Computed values

[DFT (r2SCAN)] ThPt3 (space group I4/mmm): net spin moment = 0.00 μB/atom